{"formula": "Bi2InGaO6", "sg": "R3", "xc": "GGA-PBE", "theoretical density [g cm⁻³]": 8.127, "mean nearest-neighbour distance [angstrom]": 2.127, "lattice constant a [angstrom]": 5.731, "lattice parameter c [angstrom]": 15.05, "average distance d_avg from In to the 6 nearest atoms [angstrom]": 2.256, "average distance d_avg from Ga to the 6 nearest atoms [angstrom]": 2.075}
{"formula": "Ta4C3N", "sg": "Fmm2", "xc": "GGA-PBEsol", "theoretical density [g cm⁻³]": 14.41, "mean nearest-neighbour distance [angstrom]": 2.234, "lattice constant a [angstrom]": 5.716, "cell parameter along the b axis [angstrom]": 6.004, "lattice parameter c [angstrom]": 10.39, "average distance d_avg from C to the 6 nearest atoms [angstrom]": 2.245}